Computed values

At the revPBE level, Hf_Ta in CuTaS2 (space group P6_3mc) (1 in every 8 substituted) shows a N(E) within ~0.4 eV of EF of 0.095 states/eV per atom. According to WC, V_Ru× in Al6Cu2Ru (space group P-3m1) (36-atom host supercell) has a N(E) within ~0.4 eV of EF of 0.361 states/eV per atom. At the PBE level, Ni_i× in NiVSi (space group F-43m) (24-atom host supercell) (remark: doubtful) shows a N(E) within ~0.4 eV of EF of 0.957 states/eV per atom and a DOS spin polarization near EF of 59.75 %. According to PBEsol, O_N in theta-TaN (dopant: O, 12.5%) has a N(E) within ~0.4 eV of EF of 0.174 states/eV per atom.